First-principles data

- the reaction Ni(acac)2* + H* → Ni(acac)* + Hacac* on Ni(111), Hacac: acetylacetone (enol), acac: acetylacetonate: rev-vdW-DF2 (remark: close to its periodic image, so may depend on the cell's size; the saddle is only one stage's, and another may be higher; DFT didn't follow the whole path) Ni-O distance in the transition state (breaking bond) 2.45 Å, O-H distance in the transition state (forming bond) 0.99 Å, magnitude of the transition state's imaginary frequency (rigid slab) 52 cm-1, net Bader charge on the adsorbate in the transition state -0.51 e, zero-point correction to the forward barrier 0.09 eV